compound	case	theory	remark	vertical distance between the topmost and bottommost atoms [Å]	middle anion height relative to the mean metal height, up positive [Å]	2D sheet polarization normal to the plane (positive toward the top) [pC/m]	change in electrostatic potential from the vacuum below to the vacuum above [V]
an α-In2Se3-type monolayer of Al2S2Se (S-Al-S-Al-Se from the bottom)	relaxed from a polar start, fourfold metal below and sixfold above	r²SCAN+rVV10	not checked against measurements	5.89	0.336	-19.27	-2.176